[transition-state theory on ωB97M-V//r2SCAN+rVV10] aminated (001) surface of monoclinic HfO2 with bridging NH2 and OH densities of 3.8 and 3.8 nm⁻², respectively, reaction N-H* + Ru(tmm)(CO)3 → N-Ru(CO)3(tmm·H)* (Ru(tmm)(CO)3 = tricarbonyl(trimethylenemethane)ruthenium), lateral cell area 1.06 nm², under 10 Pa of gas (remark: r2SCAN+rVV10 missed its lab check on sticking probabilities; a lower, reacted state exists; the slab has a lower form; with estimated vibrations): common logarithm of the forward reaction rate coefficient (per second, from the adsorbed state) at 250 °C = -3.2
[transition-state theory on optB88-vdW//r2SCAN+rVV10] alpha-cristobalite SiO2(101) with 4.9 surface hydroxyls per nm² present as single silanols, reaction O-H* + Hf(NEtMe)4 → O-Hf(NEtMe)3* + HNEtMe (Hf(NEtMe)4 = tetrakis(ethylmethylamido)hafnium), lateral cell area 1.63 nm², under 10 Pa of gas (remark: r2SCAN+rVV10 missed its lab check on sticking probabilities; an upper limit; no saddle was found): log10 of the fraction of impinging molecules that react at 250 °C = 0.0
[transition-state theory on r2SCAN+rVV10] clean (100) surface of TiN, MoCl5 adsorbed on a full inhibitor layer of methanesulfonic acid (bound by MeSO3H → CH3SO3* + ½ H2; 5.6 per nm²), lateral cell area 1.78 nm², under 10 Pa of gas (remark: not checked against measurements; the adsorbed precursor is ionized, so this holds only at about one per cell; with estimated vibrations): log10 θeq of the intact molecule at 400 °C, neglecting reactions = -5.8
[rev-vdW-DF2//r2SCAN+rVV10] clean (110) facet of W, bis(cyclopentadienyl)dihydridomolybdenum adsorbed on a full inhibitor layer of aniline (bound by aniline → C6H6N* + ½ H2; 2.7 per nm²), less one molecule per cell,, 1.48 nm² surface unit cell (remark: not checked against measurements): adsorption energy of the intact molecule, negative when bound = -1.49 eV
[transition-state theory on optB88-vdW//r2SCAN+rVV10] clean (111) facet of Cu, reaction Co(CO)3(NO) → Co(CO)2(NO)* + CO* at a full inhibitor layer of butanethiol (bound by BuSH → C4H9S* + ½ H2; 6.1 per nm²), less one molecule per cell,, lateral cell area 1.48 nm², under 10 Pa of gas (remark: not checked against measurements; from a constrained structure, not a true saddle; the inhibitors move aside, over an unknown barrier; the product can fall back, so it assumes a further step that takes 1 s; the top may be a constrained point on the way into the layer; with estimated vibrations): log10(net TOF / s⁻¹) at 150 °C, without competing reactions = -22.3, log10(net TOF / s⁻¹) at 250 °C, without competing reactions = -20.5, log10(net TOF / s⁻¹) at 350 °C, without competing reactions = -19.3
[optB88-vdW//r2SCAN+rVV10] clean (0001) facet of Ru, HfCl4 adsorbed on a full inhibitor layer of butylsilane (bound by SiH3(nBu) → SiC4H10* + H2; 6.3 per nm²), 1.57 nm² surface unit cell (remark: not checked against measurements; the reference layer relaxed to a lower form): adsorption energy of the intact molecule, negative when bound = -0.47 eV